{"compound": "initially bare hexagonal La2O3(0001), after replacing 1.7 O per nm² by 2 Br each", "system": "1.20 nm² cell", "method": "r²SCAN+rVV10", "remark": "from a provisional projection", "mean Br-La ICOHP (added Br bonded to 3 La) [eV]": -2.20, "mean Br-La bond order ICOBI (added Br bonded to 3 La)": 0.37}